Task: estimate the r2SCAN result for the recoil ejection of Br from the surface of monoclinic HfO<sub>2</sub>(-111), initially bare, with 0.8 HBr per nm² added (Br recoil perpendicular to and away from the surface, outermost site, 3 Br–Hf surface bonds, cell area 1.31 nm², 0 K) (remark: not checked against measurements).
Answer: unrelaxed removal energy of neutral Br (all atoms fixed) 5.05 eV

Q: What does HSE06 ΔSCF on r2SCAN+rVV10 geometries give for a Cl atom (bonded to Hf, and to Si of the surface; Cl-Hf 2.69 Å, Cl-surface Si 2.26 Å) of intact adsorbed HfCp2Cl2 on dried amorphous SiO<sub>2</sub> substrate with exposed, strained silicon sites and 1.4 × 10¹⁴ free OH groups per cm² (surface concentration Γ = 0.69 nm⁻²) (remark: its lab check passed, but had no case like this; one small patch, and a learned potential made the glass; the surface is metastable, as it has a lower form)?
A: The binding energy E<sub>b</sub> of the chlorine 2p3/2 level with respect to the vacuum level of the surface without adsorbates (calibrated to one measured line) is 205.62 eV.

Task: estimate the r2SCAN result for interstitial Cu in alpha-Al2O3 (R-3c) (net spin 1 μB at charge 0 and 0 μB at charge -1, in a metastable form at charge -1) (remark: one charge is never the lowest (negative U); this method missed its lab check).
Answer: (0/-1) charge transition level above the VBM 6.45 eV and (0/-1) charge transition level below the CBM 0.70 eV

Q: What does PBEsol on HSE06 geometries give for O on As's site next to Se on As's site in zinc-blende GaAs (F-43m) (charge +1, spin 1/2, about Cs symmetry, nucleus: As with 4 Ga at 2.43 to 2.46 Å, 6.32 Å from the atom with the most spin) (remark: this charge is never the stable one)?
A: The net unpaired spin inside the atomic Voronoi polyhedron is 0.013 electrons.

Q: What does binary-encounter-Bethe (BEB) theory on G0W0 levels//ωB97X-D3(BJ) give for gaseous TaI4 (name: tantalum tetraiodide) (remark: not checked against measurements)?
A: The electron collisional ionisation rate coefficient in a Maxwellian plasma with kT_e = 2 eV is 1.8e-15 m³/s, the electron collisional ionisation rate coefficient in a Maxwellian plasma with kT_e = 3 eV is 1.2e-14 m³/s, the electron collisional ionisation rate coefficient in a Maxwellian plasma with kT_e = 5 eV is 6.2e-14 m³/s and the electron collisional ionisation rate coefficient in a Maxwellian plasma with kT_e = 10 eV is 2.6e-13 m³/s.

Q: What does binary-encounter-Bethe (BEB) theory on G0W0 levels//ωB97X-D3(BJ) give for gaseous HfI4 (name: hafnium tetraiodide) (remark: not checked against measurements)?
A: The electron-impact total ionization cross section (TICS) at 70 eV is 25.6 Å², the electron-impact total ionization cross section (TICS) at 100 eV is 23.4 Å², the electron-impact total ionization cross section (TICS) at 200 eV is 16.9 Å², the electron-impact total ionization cross section (TICS) at 500 eV is 9.26 Å² and the electron-impact total ionization cross section (TICS) at 1000 eV is 5.46 Å².

Q: What does harmonic transition-state theory on r2SCAN+rVV10//rev-vdW-DF2 give for CO dissociation to C* + O* on Si-terminated TaSi<sub>2</sub>(10-12) at 15.7 nm⁻² Si precoverage (1.53 nm² of surface per periodic cell) (remark: the same calculation in rev-vdW-DF2 missed its lab check on clean surfaces' barriers; an adsorbed state may be short-lived; the layer has a lower arrangement that the search missed; the saddle has no imaginary mode on a rigid slab; the surface itself rearranges; the layer is metastable)?
A: The base-10 logarithm of the forward reaction rate constant in s⁻¹ at 200 °C is 6.2, the base-10 logarithm of the forward reaction rate constant in s⁻¹ at 300 °C is 7.2 and the base-10 logarithm of the forward reaction rate constant in s⁻¹ at 400 °C is 7.9.

Q: What does r2SCAN+rVV10 give for the reaction NH2(g) + H* → NH3(g) (abstraction by a radical) at a surface C atom on C(001)-(2×1):H (cell cross-section 1.01 nm² parallel to the surface) (remark: this method missed its lab check on barriers)?
A: The E<sub>a</sub> from the adsorbed state is 0.17 eV, the TS energy vs. separated reactants is 0.01 eV, the reverse reaction barrier relative to the adsorbed product state is 0.48 eV and the overall barrier height, largest energy difference between any state and a later, higher one, counting desorption is 0.24 eV.

Q: What does r2SCAN on r2SCAN+rVV10 geometries give for a surface N atom (bonded to H and Si, and to Sb of the adsorbate; accepting an H bond from N, donating an H bond to N; level with the adsorbate-free surface's top heavy atom) beside the adsorbed product of the step N-H* + SbCl3 → N-SbCl2* + HCl on β-Si<sub>3</sub>N<sub>4</sub>(0001) surface with 6.0 NH<sub>2</sub> and 6.0 NH groups per nm² (surface concentration Γ = 0.67 nm⁻²) (remark: the product may have lower forms)?
A: The Bader atomic charge q(N) in the electronic ground state is -1.74 e.

Task: estimate the r2SCAN result for the (11-20) surface of TaN (P-6m2) (WC-type structure, 16.1 Å slab, with a stepped cut in a cell of 2.88 × 10.17 Å, on one of the slab's two faces, for the N atom 0.01 Å below the outermost atom) (remark: r2SCAN probably overstates the clean faces' magnetism).
Answer: partial charge from Bader analysis -1.69 e, minimum N-Ta distance 2.079 Å and local magnetic moment 0.02 μB

Task: estimate the r2SCAN+rVV10//rev-vdW-DF2 result for Ir(CH<sub>2</sub>CHCH<sub>2</sub>)(CO)<sub>3</sub>(ads) on Ir(100) (remark: the same calculation in rev-vdW-DF2 missed its lab check on binding energies).
Answer: harmonic Gibbs free energy of adsorption at 10 Pa and 200 °C -4.22 eV, harmonic Gibbs free energy of adsorption at 10 Pa and 300 °C -3.90 eV and harmonic Gibbs free energy of adsorption at 10 Pa and 400 °C -3.58 eV

Q: What does harmonic transition-state theory on RPBE//rev-vdW-DF2 give for the surface step AlH<sub>2</sub>* + NiCl<sub>2</sub>* → AlH<sub>2</sub>Cl* + NiCl* on the aluminum-terminated (100) face of NiAl?
A: The log10 of the forward rate coefficient in s⁻¹ per surface site at 200 °C, for unit coverages of the reactants is 6.3, the log10 of the forward rate coefficient in s⁻¹ per surface site at 300 °C, for unit coverages of the reactants is 7.3 and the log10 of the forward rate coefficient in s⁻¹ per surface site at 400 °C, for unit coverages of the reactants is 8.0.

Q: What does HSE06 give for oxygen interstitial defect in a-Ga-Zn-O, Ga/Zn = 1/2 (site hosting a peroxide anion at net defect charge 0, cation–O distances 1.89 Å (Ga) and 1.98 Å (Zn) for one atom, 1.96 and 1.98 Å (both Zn) for the other, electron chemical potential at the CBM, ½O<sub>2</sub> reference state) (remark: a learned potential made the glass; not checked against measurements, and a related check on crystals missed; one site in one model; includes a lasting rearrangement of the glass)?
A: The defect formation energy, q = -2 is -2.27 eV.

Task: estimate the RPBE//rev-vdW-DF2 result for the reaction Ni(acac)2* → Ni(acac)* + acac* on Ni/Si-terminated NiSi(111) precovered with 7.8 Ni per nm² (1.54 nm² cell, acac: acetylacetonate) (remark: the surface itself rearranges; DFT didn't follow the whole path).
Answer: activation barrier relative to the adsorbed reactant 0.48 eV and transition-state energy relative to the gas-phase reactant 0.23 eV

Q: What does r2SCAN+rVV10//rev-vdW-DF2 give for CH<sub>3</sub>OH(ads) → CH<sub>3</sub>O(ads) + H(ads) on Mo(110) at an I precoverage of 6.2 nm⁻² (1.12 nm² of surface per periodic cell) (remark: the same calculation in rev-vdW-DF2 missed its lab check on clean surfaces' barriers)?
A: The activation barrier relative to the adsorbed reactant is 0.39 eV, the activation energy of the reverse reaction from the separately adsorbed products is 1.89 eV and the difference in gas-referenced transition-state energy between the covered and clean surfaces (covered − clean) is 0.50 eV.

Task: estimate the HSE06 result for Ge on Al's site next to S on N's site in wurtzite AlN (P63mc) (charge +1, spin 1/2, about Cs symmetry, nucleus: N with 3 Al at 1.88 to 1.92 Å and 1 Ge at 1.90 Å, 1.9 Å from the atom with the most spin, mean of 2 alike) (remark: this charge is never the stable one).
Answer: p-orbital spin population in the atom's PAW sphere 0.077 electrons

Q: What does r2SCAN+rVV10 give for the reaction Ge-O + HBr → Ge-Br + H-O of one molecule with one Ge-O bond in GeO<sub>2</sub> in the amorphous state (site selected as typical, Ge–O distance 1.75 Å, first shell of 4 O for the attacked Ge and 2 Ge for the leaving O, Ge–O–Ge = 135°) (remark: this method missed its lab check on reaction energies; a learned potential made the glass; the attacked bond doesn't fully break)?
A: The G(products) − G(reactants) at 25 °C with each gas at 1 bar is 0.78 eV, the G(products) − G(reactants) at 400 °C with each gas at 1 bar is 1.35 eV and the G(products) − G(reactants) at 900 °C with each gas at 1 bar is 2.07 eV.

Q: What does r2SCAN+rVV10 give for polar orthorhombic HfO<sub>2</sub> (No. 29) with 3.12% of the anions replaced by N and 1.56% of the O sites vacant to balance charge ((001) layer strained -2% along both in-plane axes, Hf<sub>32</sub>O<sub>61</sub>N<sub>2</sub> cell, single ferroelectric domain, long axis labeled 1, polarized along axis 3 relative to the fluorite structure)?
A: The clamped-ion term e33^(0) is 0.64 C m⁻², the internal-relaxation part of the piezoelectric stress coefficient e33 is -1.18 C m⁻² and the clamped-ion elastic stiffness C33 is 476 GPa.

Task: estimate the RPBE//rev-vdW-DF2 result for the reaction Sc(Me-amd)Cp2* → ScCp2* + Me-amd* on Sc/Si-terminated ScSi(010) (axes c < a < b) (Me-amd: N,N'-dimethylacetamidinate) (remark: an adsorbate's ring lies on the surface, and has nearly left its metal).
Answer: activation barrier relative to the adsorbed reactant 0.54 eV

Task: estimate the r2SCAN on HSE06 geometries result for Ni replacing Ti in rutile TiO<sub>2</sub> (P4<sub>2</sub>/mnm, no. 136) (charge -1, spin 1/2, about C2h symmetry, nucleus: O with 2 Ti at 1.87 Å and 1 Ni at 2.05 Å, 2.05 Å from the atom with the most spin, mean of 2 alike).
Answer: e²qQ/h for ¹⁷O -2.43 MHz and net unpaired spin inside the atomic Voronoi polyhedron 0.054 electrons

Q: What does PBEsol ΔSCF on r2SCAN+rVV10 geometries give for a surface Zr atom (bonded to 6 O, and to O of the adsorbate; 1.6 Å below the adsorbate-free surface's top heavy atom) beside intact adsorbed butanal on monoclinic ZrO<sub>2</sub>(-111) hydroxylated to 4.5 bridged OH groups/nm² (surface concentration Γ = 0.75 nm⁻²) (remark: its lab check passed, but had no case like this; a bond of the surface opens; less sure for a transition metal in a compound)?
A: The ΔBE(Zr 3d5/2) vs. the substrate peak is -0.07 eV.

Task: estimate the DD-PBE0 on r2SCAN geometries result for an extra Cr atom in hydrogenated amorphous silicon carbonitride (SiCN:H) with 39% H (mean over cells' lowest sites) (remark: not checked against measurements; the glass is a bond-switching model).
Answer: (+2/+1) charge transition level above the VBM 2.13 eV and (+1/0) charge transition level above the VBM 2.68 eV

Task: estimate the B3LYP-D4/C-PCM with no outer waters result for the [Sb(C<sub>6</sub>H<sub>4</sub>O<sub>2</sub>)(OH)<sub>4</sub>]⁻ anion in water (octahedral, singlet, ligand bound by 2 phenolic O; ligand, in any protonation state: catecholate).
Answer: O–H bond length for the most positively charged H 0.971 Å, zero-point energy (ZPE) 366.1 kJ mol⁻¹ and antimony coordination number (CN) 6

Q: What does optB88-vdW//rev-vdW-DF2 give for CN on RuAl(110) with mixed Al/Ru termination (1.01 nm² of surface per periodic cell) (remark: not checked against measurements)?
A: The coverage-dependent average formation energy per adsorbate, θ = 10.9 nm⁻², relative to CH<sub>4</sub>, NH<sub>3</sub> and H<sub>2</sub> in the gas phase is 2.47 eV and the coverage-dependent average formation energy per adsorbate, θ = 11.8 nm⁻², relative to CH<sub>4</sub>, NH<sub>3</sub> and H<sub>2</sub> in the gas phase is 2.66 eV.

Q: What does PBE0-D3(BJ)//ωB97X-D3(BJ) give for gaseous PtMe3(NH2) (name: amidotrimethylplatinum) (remark: not checked against measurements; lacks the spin-orbit correction)?
A: The vertical detachment energy (VDE) of the anion is 3.09 eV.

Q: What does ωB97M-V//ωB97X-D3(BJ) give for the gas-phase protolysis SiHCl2I + HI → SiCl2I2 + H2 (remark: this method missed its lab check on activation energies)?
A: The Δ‡H at 298 K (singlet PES, referenced to separated reactants) is 183.7 kJ mol⁻¹.

Task: estimate the rev-vdW-DF2 result for adsorbed CH<sub>2</sub>CHCH<sub>2</sub> on θ-CuAl<sub>2</sub>(101) with mixed Al/Cu termination (remark: this method missed its lab check; the surface itself rearranges).
Answer: E<sub>f</sub> (vs. CH<sub>4</sub>(g), H<sub>2</sub>(g)) 2.65 eV

Task: estimate the r2SCAN result for an In atom (bonded to 5 O; 2.85 Å from the defect) at interstitial H (charge +1; as a hydroxyl; nearest metals In at 2.5 Å, Zn at 2.5 Å, Zn at 2.8 Å, In at 2.9 Å and In at 3.0 Å) in amorphous In-Ga-Zn oxide (In:Ga:Zn = 3:2:1) (remark: not checked against measurements; a learned potential made the glass; without the cell's charged background, about 0.2 eV higher per unit of positive charge; with the core hole its sign may differ).
Answer: initial-state In 1s core-level binding energy shift relative to the In average in the defect-free film 0.18 eV and initial-state In 1s core-level shift (CLS) from the same atom's binding energy in the pristine structure -0.14 eV

Task: estimate the DD-PBE0 result for amorphous indium gallium zinc oxide (In:Ga:Zn = 2:1:1 in atomic ratio) with interstitial oxygen (E<sub>F</sub> at the CBM, referenced to ½O<sub>2</sub>) (remark: a learned potential made the glass; not checked against measurements, and a related check on crystals missed).
Answer: formation energy standard deviation among defect sites, charge -2 0.34 eV

Q: What does rev-vdW-DF2 give for SiF4 adsorbed on Si-terminated IrSi(011) (axes b < a < c) precovered with 15.3 Si per nm² (1.57 nm² cell) (remark: this method missed its lab check on clean surfaces; the layer is metastable)?
A: The ΔE<sub>ads</sub> (negative for stable adsorption) is -0.24 eV and the coverage-induced change in adsorption energy from the clean surface (positive if weaker) is -0.01 eV.

Task: estimate the PBE0-D3(BJ) on r2SCAN+rVV10 geometries result for the reaction Al-O + H2S → Al-SH + H-O of one molecule with one Al-O bond in amorphous LaAlO3 (at one 1.72 Å bond picked as typical, with the attacked Al bonded to 4 O, and the leaving O to 1 Al and 2 La at angles of 127° and 127° to the bond) (remark: a learned potential made the glass; the molecule falls apart with no barrier; the attacked bond doesn't fully break).
Answer: calculated product-state energy gap of the cell at the Gamma point 5.92 eV

Task: estimate the PBEsol result for Au on 1L 1T-SnS<sub>2</sub> (one adsorbed atom) (remark: the same calculation in r2SCAN+rVV10 missed its lab check on barriers).
Answer: minimum activation energy for surface diffusion by hopping 0.643 eV